Within HSE06, interstitial Hf (Hf_i) in baddeleyite-type hafnium oxide (charge +3, spin 1/2, about C1 symmetry, nucleus: Hf with 7 O at 2.00 to 2.33 Å and 1 Hf at 2.56 Å, 2.56 Å from the atom with the most spin) (remark: hardly checked against measurements for such a metal; the orbital term is left out, and may be large; the isotropic part lacks core polarization) is found to have an A_iso(¹⁷⁷Hf) of 19.2 MHz and a ¹⁷⁷Hf anisotropic hyperfine parameter b (A∥ = a + 2b) of 14.1 MHz.